clean Si(001)-(2×1) surface, band of the Ge-H stretch of GeH bonded to three Si (one mode per cell) at the reacting site after the step GeH4(g) → GeH3* + H* (at neighbouring atoms of two dimers in one row (bare Ge and bare Ge)), cell area 2.4 nm² by DFT (PBEsol) (remark: not checked against measurements; the product may have lower forms; rough, from few k-points) => integrated IR absorption intensity per cell, summed over both in-plane polarisations 57 km/mol
α-cristobalite SiO2(101) with 4.9 single silanols per nm², band of the bend of OH bonded to Si (the higher in wavenumber of 2 such; one mode per cell) at the reacting site after the step O-HfCl3* + N2H4 → O-HfCl2(NHNH2)* + HCl (earlier: HfCl4 binds at O-H and loses Cl as HCl), 1.6 nm² cell by DFT (PBEsol) (remark: not checked against measurements; the product may have lower forms; rough, from few k-points) => integrated IR absorption intensity per cell, summed over both in-plane polarisations 71 km/mol